When CoCp2 adsorbed on bare C54-TiSi2(001) (molecular adsorbate, areal density 0.64 nm⁻²) is calculated with optB88-vdW (remark: partly dissociated, with a bond stretched by over 18%; the thin slab distorts; the surface is metastable, as it has a lower form), the length of the shortest adsorbate-to-surface Co-Ti bond is 2.54 Å.